Simulation summary

With transition-state theory on rev-vdW-DF2//r²SCAN+rVV10 (no better than guessing on published processes), we obtain for the initial uptake of tricarbonyl(trimethylenemethane)ruthenium with no inhibitor on bare Ru(0001) versus α-cristobalite SiO2(101) with 4.9 OCH3 per nm² (precursor at 10 Pa) (remark: this method missed its lab check on sticking probabilities; first steps on ideal surfaces, not a film's selectivity; this approach missed its lab check on selectivity; uptake on Ru(0001) may be too high) a log10 of the uptake rate on Ru(0001) over that on methoxylated cristobalite (150 °C) of 22.5, a log10 of the uptake rate on Ru(0001) over that on methoxylated cristobalite (250 °C) of 19.0 and a log10 of the uptake rate on Ru(0001) over that on methoxylated cristobalite (350 °C) of 16.6.